Formula, Space group, System, Method, Result
Cd3ZnSTe3, R3m, -, MACE-MPA-0 (machine-learned potential), bulk modulus 40 GPa
UO2, No. 225, "neutral U vacancy, 24-atom simulation cell", PBEsol, net spin moment of the cell 10 μB; largest spin moment on one atom 1.491 μB